Calculated properties

We ran LDA on Mn_Al at the Σ3 (112)[1$\bar{1}$0] STGB in L1₂ Al$_3$Sc (0.61 solute atoms per nm²) and found that its Mn dopant magnetic moment is 3.17 μB.
We ran r2SCAN on Mn-for-Ti substitution at the (131) twin boundary of C54-TiSi$_2$ (1.37 solute atoms per nm², with a the shortest axis and c the longest) (remark: the functionals differ on the solute's moment) and found that its Mn dopant magnetic moment is 2.15 μB.